{"compound": "amorphous Al₂O₃ with 7.2 OH per 100 Å² of surface", "system": "bis(cyclopentadienyl)ruthenium adsorbed, 1.11 nm² surface unit cell, gas-phase pressure of 10 Pa", "method": "transition-state theory on ωB97M-V//r²SCAN+rVV10", "remark": "not checked against measurements; one patch of a glass that a learned potential made; the slab has a lower form", "log10 of the equilibrium fractional coverage by the intact molecule, ignoring reactions (250 °C)": -4.0}
{"compound": "clean molybdenum (110) surface", "system": "tetrakis(dimethylamido)hafnium adsorbed on a full inhibitor layer of 3-hexyne (bound by hexyne → C6H9* + ½ H2; 3.3 per nm²), 1.54 nm² surface unit cell, gas-phase pressure of 10 Pa", "method": "transition-state theory on r²SCAN+rVV10", "remark": "not checked against measurements; with estimated vibrations", "log10 of the equilibrium fractional coverage by the intact molecule, ignoring reactions (250 °C)": -8.7}
{"compound": "clean tungsten (110) surface", "system": "(cyclopentadienyl)tris(dimethylamido)hafnium adsorbed on a full inhibitor layer of acetylacetone (enol) (bound by Hacac → C5H7O2* + ½ H2; 2.7 per nm²), less one molecule per cell,, 1.48 nm² surface unit cell, gas-phase pressure of 10 Pa", "method": "transition-state theory on optB88-vdW//r²SCAN+rVV10", "remark": "not checked against measurements; with estimated vibrations", "log10 of the equilibrium fractional coverage by the intact molecule, ignoring reactions (250 °C)": -1.2}
{"compound": "amorphous HfO₂ with 6.7 OH per 100 Å² of surface", "system": "bis(ethylcyclopentadienyl)ruthenium adsorbed on a full inhibitor layer of butylphosphonic acid (bound by BuPO3H2 + OH* → PC4H10O3* + H2O; 3.3 per nm²), 1.19 nm² surface unit cell, gas-phase pressure of 10 Pa", "method": "transition-state theory on r²SCAN+rVV10", "remark": "not checked against measurements; one patch of a glass that a learned potential made; with estimated vibrations", "log10 of the equilibrium fractional coverage by the intact molecule, ignoring reactions (250 °C)": -7.6}
{"compound": "amorphous SiO2 with 4.1 OH per nm²", "system": "bis(ethylcyclopentadienyl)ruthenium adsorbed on a full inhibitor layer of 1,3-diisopropylimidazol-2-ylidene (bound by IiPr + H* → C9H17N2*; 0.7 per nm²), 1.45 nm² cell, gas at 10 Pa", "method": "transition-state theory on rev-vdW-DF2//r²SCAN+rVV10", "remark": "not checked against measurements; one patch of a glass that a learned potential made; the slab has a lower form; with estimated vibrations", "log10 of the equilibrium fractional coverage by the intact molecule, ignoring reactions (250 °C)": -7.2}
{"compound": "amorphous Si3N4 with 4.3 NH2 and 4.3 NH per nm²", "system": "bis(ethylcyclopentadienyl)ruthenium adsorbed on a full inhibitor layer of benzotriazole (bound by benzotriazole + NH2* → C6H4N3* + NH3; 3.4 per nm²), 1.16 nm² cell, gas at 10 Pa", "method": "transition-state theory on HSE06-D3(BJ)//r²SCAN+rVV10", "remark": "not checked against measurements; one patch of a glass that a learned potential made; the slab has a lower form; with estimated vibrations", "log10 of the equilibrium fractional coverage by the intact molecule, ignoring reactions (250 °C)": -8.1}
{"compound": "Cu2O(100) with 5.6 bridging OH per nm² (a model of copper's native oxide)", "system": "tricarbonyl(trimethylenemethane)ruthenium adsorbed on a full inhibitor layer of acetylacetone (enol) (bound by Hacac + OH* → C5H7O2* + H2O; 2.8 per nm²), less one molecule per cell,, 1.43 nm² cell, gas at 10 Pa", "method": "transition-state theory on r²SCAN+rVV10", "remark": "not checked against measurements; with estimated vibrations", "log10 of the equilibrium fractional coverage by the intact molecule, ignoring reactions (250 °C)": -8.3}
{"compound": "clean ruthenium (0001) surface", "system": "tricarbonyl(trimethylenemethane)ruthenium adsorbed on a full inhibitor layer of trichloro(propyl)silane (bound by Si(nPr)Cl3 → SiC3H7Cl* + 2 Cl*; 1.3 per nm²), less one molecule per cell,, 1.57 nm² surface unit cell, gas-phase pressure of 10 Pa", "method": "transition-state theory on r²SCAN+rVV10", "remark": "not checked against measurements; with estimated vibrations", "log10 of the equilibrium fractional coverage by the intact molecule, ignoring reactions (250 °C)": 0.0}